Simulation summary

clean Ru(0001) surface, reaction Ru(acac)3 → Ru(acac)2* + acac* (Ru(acac)3 = tris(acetylacetonato)ruthenium) at a full inhibitor layer of butanethiol (bound by BuSH → C4H9S* + ½ H2; 5.7 per nm²), less one molecule per cell,, supercell area 1.57 nm², p_gas = 10 Pa; transition-state theory on rev-vdW-DF2//r2SCAN+rVV10 (remark: not checked against measurements; a structure isn't fully relaxed; a surface atom is drawn up, over an unknown barrier; from a constrained structure, not a true saddle; with estimated vibrations); log10 of the forward rate constant from the adsorbed state (s⁻¹) at 250 °C: -50.5
amorphous HfO2 surface with an OH density of 6.7 nm⁻², reaction HfCl4 → HfCl3* + Cl* at a full inhibitor layer of 1-hexyne (bound by BuCCH + OH* → C6H9* + H2O; 5.0 per nm²), less one molecule per cell,, supercell area 1.19 nm², p_gas = 10 Pa; transition-state theory on rev-vdW-DF2//r2SCAN+rVV10 (remark: not checked against measurements; from a constrained structure, not a true saddle; one patch of a glass that a learned potential made; the product can fall back, so it assumes a further step that takes 1 s; the top may be a constrained point on the way into the layer; with estimated vibrations); log10 of net reaction events per site per second at 150 °C, disregarding competing reactions: -2.4; log10 of net reaction events per site per second at 250 °C, disregarding competing reactions: -4.4; log10 of net reaction events per site per second at 350 °C, disregarding competing reactions: -5.9